We ran PBEsol on r2SCAN+rVV10 geometries on a free-standing (101) film of 6 cation layers cut from tetragonal (P42/nmc) Hf0.5Zr0.5O2 (indexed on a 3.6 × 3.6 × 5.2 Å cell, Hf and Zr in alternate planes, bare, doped with 1 Ta for Hf and 1 N for O per 45 Å² cell, dopants in the second cation layer) (remark: not checked against measurements; the doped film is only metastable) and found that its ΔE_sol for host + monoclinic TaON → doped host + monoclinic HfO₂ is 0.298 eV per Ta and its doping-induced shift of the dopant-side vacuum level relative to the far-side vacuum level is -1.02 eV. When a free-standing TiO₂(110) thin film (rutile, P42/mnm, 6 cation layers) (2×1 cell, bare, doped with 1 Ta for Ti and 1 N for O per 38 Å² cell, dopants in the outermost cation layer) is calculated with LDA on r2SCAN+rVV10 geometries (remark: not checked against measurements), the solution energy (taking up monoclinic TaON and giving off rutile TiO2) is 0.251 eV per Ta and the doping-induced shift of the dopant-side vacuum level relative to the far-side vacuum level is -0.25 eV.